Computed values

r²SCAN predicts that the Sc–O complex (Sc$_\text{Si}$–O$_\text{i}$) in 4H-SiC [No. 186] (in its lowest form at each charge) (remark: not checked against measurements) has a trace of the relaxation volume tensor for q = -1, E$_F$ at the VBM of 19.2 Å3, a ΔV$_{rel}$ (q = -1, E$_F$ = E$_C$) of 18.8 Å3, a change in formation energy per unit tensile biaxial strain in the (001) plane for charge state -1 with the Fermi level at the valence band maximum of -646 meV/%, a strain derivative of the defect formation energy for uniaxial stress along [100] (tensile strain positive), charge state -1, E$_F$ at the VBM, minimum over defect orientations of -321 meV/% and a formation energy change per unit tensile strain under [100] uniaxial stress, highest value over orientations, q = -1, E$_F$ at the valence band maximum of -134 meV/%.
BEEF-vdW on rev-vdW-DF2 geometries gives an ordered monolayer of the sulfonic acid C4H10O3S (R-SO3H → RSO3* + H*, R = butyl, H* on a surface anion) on bare tetragonal SrTiO3(001), TiO2-ended (remark: not checked against measurements; a small difference, which magnifies errors) an incremental reaction energy per added molecule (2.20 → 3.30 nm⁻², negative if exothermic) of -2.6 eV and an incremental reaction energy per added molecule (3.30 → 4.95 nm⁻², negative if exothermic) of -0.2 eV.
rev-vdW-DF2 predicts that Co(CO)$_4$_ad on the CoSi(100) facet terminated by both Co and Si and already bearing Cl adatoms at an areal density of 6.8 nm⁻² (1.17 nm² cell) (remark: this method missed its lab check on clean surfaces; the surface itself rearranges; the layer rearranges into a higher form than its reference, and a lower one may exist; a pose with a barely broken bond is lower; an adsorbed state may be short-lived; it may split as it lands) has an energy of adsorption (negative = exothermic) of -1.41 eV.
PBEsol on r²SCAN geometries predicts that Hf in solid solution in Si2 Ta1 [No. 180] (rich limits set by the pure elements or spontaneous vacancies, ignoring other compounds) (remark: the same calculation in r2SCAN missed its lab check; this route is in doubt) has an equilibrium activation energy for diffusion by the Ta vacancy mechanism, relative to its most stable site (Ta-rich limit) of 8.88 eV and an equilibrium E$_a$ for Ta-vacancy-assisted diffusion from the ground-state site, Si-rich of 7.13 eV.
PBEsol ΔSCF on r²SCAN+rVV10 geometries gives a C atom (in C5H3F6O2; bonded to 3 F and C; one of 2 alike) of reacted hexafluoroacetylacetone (enol) (turned into C5H3F6O2 (with H from the slab, on Si)) on Si(111) slab with every first-layer Si singly terminated by H (coverage 0.87 per nm²) (remark: not checked against measurements; other products may be lower; less sure, as electrons probably drifted into a level that the hole pulls down) a carbon 1s core-level shift relative to C bonded to 3 F and C in hexafluoroacetylacetone vapour, averaged over 2 such atoms of -1.88 eV.
LDA on r²SCAN+rVV10 geometries gives a free-standing ($\bar{1}$11) slab of monoclinic (P21/c) ZrO$_2$ with 6 cation layers (with 2 H2O taken up on each face, doped with 2 La for Zr and 1 O vacancy per 44 Å² cell, dopants in the middle layers) (remark: not checked against measurements; sensitive to the arrangement of H) an absolute change on doping in the vacuum-level difference between the two faces of 0.29 eV.
optB86b-vdW on r²SCAN geometries predicts that Re on Zr's site in ZrSi2 [Cmcm] (rich limits set by the pure elements or spontaneous vacancies, ignoring other compounds) (remark: not checked against measurements) has a solution energy of Re under Zr-rich conditions, relative to bulk Re of 3.35 eV and a solution energy of Re under Si-rich conditions, relative to bulk Re of 1.34 eV.
r²SCAN ΔSCF on r²SCAN+rVV10 geometries predicts that an O atom (bonded to C, and to Hf of the surface) of intact adsorbed acetic acid on hydroxylated m-HfO$_2$(001) slab with 7.6 bridge-bonded OH per nm² of surface (coverage 0.95 per nm²) (remark: not checked against measurements; at best metastable, as a reacted form is lower) has an O 1s core-electron binding energy shift (ΔCEBE) relative to O bound to C in an isolated AcOH molecule of -0.33 eV, an initial-state term of ΔE$_B$(O 1s) relative to O attached to C in AcOH gas of 1.29 eV and a final-state relaxation contribution to the O 1s chemical shift from oxygen bonded to carbon in the free AcOH molecule of -1.62 eV.
PBE0-D3(BJ)//ωB97X-D3(BJ) gives gaseous SbH(NEtMe)2 (name: bis(ethylmethylamido)hydridoantimony) (remark: not checked against measurements) a first vertical ionization energy of 7.26 eV and an adiabatic ionization potential of 6.95 eV.
r²SCAN with half a core hole gives an O atom (neighbours Ga at 1.82 Å (which has 4 O), Ga at 1.93 Å (4 O), In at 2.08 Å (5 O); 2.7 Å from the defect) at an O vacancy (charge +2; the missing O was bonded to 2 In and 1 Ga; nearest metals In at 2.0 Å, In at 2.4 Å, Ga at 2.6 Å, Ga at 3.0 Å and Ga at 3.4 Å) in amorphous In-Ga-Zn-O (In:Ga:Zn = 3:2:1) (1 eV broadening, energy scale calibrated to ZnO's measured peak) (remark: such values missed their lab check; a learned potential made the glass) an O K-edge onset energy (σ = 0.25 Mb) of 532.63 eV, an O K-edge XAS centroid (528–548 eV) of 538.89 eV, a 1st peak energy in O K-XANES (of 2 peaks) of 535.0 eV and a hν at the 2nd of 2 O K-edge absorption maxima of 536.9 eV.
r²SCAN predicts that the metal with the most spin at an O vacancy holding one H (charge 0; with one electron trapped on metals) in amorphous Ga-Zn oxide (Ga:Zn = 1:2) (remark: not checked against measurements; a learned potential made the glass; the isotropic part lacks core polarization; such forms are almost never the stable ones; some sites may ionize in a larger cell; some sites aren't minima in HSE06) has a mean isotropic hyperfine constant a$_{iso}$ for ⁶⁷Zn over 8 sites where that is Zn of 449 MHz, a lowest isotropic ⁶⁷Zn hyperfine coupling constant among 8 sites where that is Zn of 299 MHz, a ⁶⁷Zn isotropic hyperfine interaction, maximum over 8 Zn sites of 697 MHz and a variation (1σ) of the isotropic hyperfine coupling constant of the ⁶⁷Zn nucleus over 8 sites where that metal is Zn of 169 MHz.
HSE06 ΔSCF on r²SCAN+rVV10 geometries gives an O atom (bonded to C) of intact adsorbed CoCp(CO)2 on bare anatase TiO2(101) (coverage 0.86 per nm²) (remark: not checked against measurements) a core-level O 1s binding-energy shift (relative to O bonded to C in gaseous CoCp(CO)2) of -0.12 eV.